Calculated properties

monoclinic BiSbTe₃ (#10), H at the Te position, ordered alloy, Wyckoff 2n, coordinated by 1 Sb and 2 Bi at an average distance of 3.04 Å by r²SCAN+rVV10 with HSE06 band edges (remark: a charge may not be stable; a further charge may be stable; this method missed its lab check) -> lowest stable net charge -1 e
rhombohedral perovskite LaAlO₃, Co in an interstitial position by hybrid DFT (HSE06) (remark: a lower state may be missing; this method missed its lab check on levels) -> emission linewidth at 300 K for electron capture by the +2 charge state 0.70 eV
polar o-phase (Pca21) Hf₀.₅Zr₀.₅O₂(001) with RuAl(110) top and bottom contacts shorted together, 8 cation planes thick, ordered alloy, CsCl-type RuAl strained to fit the film, abrupt single-domain model, polarization counted from cubic fluorite, with 1/2 H added for each outermost cation at its top interface, polarized toward the top interface, at the interface that the polarization points toward by r²SCAN+rVV10 (remark: not checked against measurements) -> areal number density of film Hf to electrode Ru contacts 7.6 per nm², d_min(Hf_film–Ru_electrode) 2.75 Å, mean separation of film Hf and electrode Ru atoms in contact across the interface 3.12 Å, areal number density of film Zr to electrode Al contacts 6.3 per nm², d_min(Zr_film–Al_electrode) 2.89 Å, mean separation of film Zr and electrode Al atoms in contact across the interface 3.16 Å
quartz-type GeO₂, complex of H in an interstitial position and Y at the Ge position, charge +1, spin 1/2, about C1 symmetry, nucleus: H with 1 O at 0.99 Å, part of the defect, 2.55 Å from the atom with the most spin by PBEsol on HSE06 geometries (remark: a lower, rearranged state exists) -> isotropic hyperfine constant a of the ¹H nucleus 0.11 MHz, ¹H dipolar hyperfine coupling T (A∥ = a_iso + 2T) 3.50 MHz, Voronoi spin population of the atom -0.001 electrons